Crystal	Symmetry	System	Functional	Remark	Result
Pu2Rh2In	P4/mbm	-	DFT (LDA)	-	density of states N(E) averaged over approximately E_F ± 0.2 eV 2.803 states/eV per atom; spin polarization around the Fermi energy 81.76 %; highest spin moment of any atom 4.521 μ_B
CaAu2Si2	I4/mmm	-	hybrid DFT (HSE06)	-	computed energy band gap 0.0 eV
La2InBi5	Cmmm	Hg incorporated on the In sublattice (HgIn), 1 out of 4	BEEF-vdW	doubtful: it includes the strain energy of another functional's geometry	substitution energy E_sub 0.2 eV
BaCaCuBiO5	P4mm	-	r2SCAN+D3(BJ)-ATM	doubtful	density of states N(E) averaged over approximately E_F ± 0.4 eV 0.197 states/eV per atom
InGa4Al2As7	R3m	neutral antisite Al on the Ga sublattice (AlGa) (site 4 of 4), 42 atoms/cell	MS-PBEl	-	computed largest gap near E_F 0.540 eV; computed gap between the highest occupied and lowest unoccupied levels 0.540 eV
Ba2Sn2S5O	I4/mmm	-	DFT (r2SCAN)	-	theoretical density 4.850 g/cm³; mean nearest-neighbour distance 2.566 Å; lattice constant a 7.204 Å; c-axis lattice parameter 9.082 Å; average distance from O to its 2 nearest neighbors 2.029 Å; average distance from S to its 2 nearest neighbors 2.549 Å
VPdNi4	F-43m	neutral interstitial N atom (N_i), relative to the pure elements, supercell of 24 atoms	r2SCAN+SOC	doubtful: it includes the strain energy of another functional's geometry	ΔE_f 0.9 eV
CrFCl2	Immm	Se incorporated on the Cl sublattice (SeCl), 1 out of 16	DFT (LDA)	-	net spin magnetic moment per cell 1 μ_B; highest spin moment of any atom 2.983 μ_B